rhombohedral Sc3VO6 (R-3) was studied in r²SCAN+U, where its average linear thermal expansion coefficient at 1000 K equals 9.0 ppm/°C and its average linear thermal expansion coefficient at 1300 K equals 9.1 ppm/°C.
β-plumbic oxide was studied in DFT-r2SCAN, where its average linear thermal expansion coefficient at 100 K equals 0.7 ppm/°C, its average linear thermal expansion coefficient at 200 K equals 2.9 ppm/°C, its average linear thermal expansion coefficient at 300 K equals 4.3 ppm/°C, its average linear thermal expansion coefficient at 400 K equals 5.1 ppm/°C, its average linear thermal expansion coefficient at 500 K equals 5.5 ppm/°C and its average linear thermal expansion coefficient at 700 K equals 6.0 ppm/°C. Measurements on it find a linear thermal expansion coefficient of 7.9 10⁻⁶/K (298 to 366 K).
Within DFT-r2SCAN, cubic nickel diphosphide is found to have an average linear thermal expansion coefficient at 1000 K of 8.8 ppm/°C and an average linear thermal expansion coefficient at 1300 K of 9.0 ppm/°C.
Within DFT-r2SCAN, Mg2PN3 (Cmc21) is found to have an average linear thermal expansion coefficient at 1000 K of 7.6 ppm/°C and an average linear thermal expansion coefficient at 1300 K of 7.8 ppm/°C.